First-principles data

Formula; Space group; System; Method; Remark; Binding energy to the dislocation (positive if they attract, Fermi level at mid-gap, charge 0 at the core and +1 in the bulk) [eV]
Si; #227; Zn_i at the Lomer dislocation, Burgers vector 1/2⟨110⟩, line along ⟨110⟩, glide plane (001), core structure: 5/7 ring, one defect per 15.4 Å of line; dielectric-dependent r2SCAN hybrid on r2SCAN geometries; "the same calculation in r2SCAN missed its lab check; the crystal between the cell's cores is strongly sheared"; 1.27